According to r²SCAN+rVV10, against HSE06's band edges, interstitial hydrogen (H$_{\mathrm{i}}$) in ordered GaSb$_{0.25}$As$_{0.75}$ (P$\bar{4}$3m, no. 215) has a defect's deepest level, from the nearer band edge of 0.27 eV, a defect's donor level, below the conduction-band bottom of 0.27 eV, a defect's acceptor level, above the valence-band top of 0.56 eV and a formation energy of interstitial H⁺ at the valence-band top of 1.51 eV.
According to a hydrogen-like model (on r²SCAN+rVV10's band mass), interstitial H in CdSnAsP (I212121) (remark: a hydrogen-like estimate) has a defect's deepest level, from the nearer band edge of 0.00 eV and a defect's donor level, below the conduction-band bottom of 0.00 eV.
According to r²SCAN+rVV10, against HSE06's band edges, interstitial aluminum (Al$_{\mathrm{i}}$) in La$_{3}$Cu$_{3}$Bi$_{4}$ (I$\bar{4}$3d, no. 220) has a defect's deepest level, from the nearer band edge of 0.25 eV.
According to r²SCAN, against HSE06's band edges, a silver atom occupying a bismuth lattice site (Ag$_{\mathrm{Bi}}$) in Bi$_{2}$ZrO$_{5}$ (Pnma, no. 62) has a defect's deepest level, from the nearer band edge of 0.51 eV.
According to r²SCAN, against HSE06's band edges, interstitial Be in SnGe2O6 (C2/c) has a defect's deepest level, from the nearer band edge of 0.92 eV.
According to r²SCAN, against HSE06's band edges, a potassium atom occupying a radium lattice site (K$_{\mathrm{Ra}}$) in Ra$_{5}$Si$_{2}$N$_{6}$ (P2$_{1}$2$_{1}$2$_{1}$, no. 19) has a defect's deepest level, from the nearer band edge of 0.53 eV and a dopant acceptor level above the valence-band top of 0.53 eV.
According to r²SCAN+rVV10, against HSE06's band edges, interstitial zinc (Zn$_{\mathrm{i}}$) in MgIn$_{2}$SnAs$_{4}$ (I$\bar{4}$2m, no. 121) has a defect's deepest level, from the nearer band edge of 0.05 eV.
According to r²SCAN, against HSE06's band edges, interstitial Fe in InAlN2 (Pna21) has a defect's deepest level, from the nearer band edge of 0.80 eV.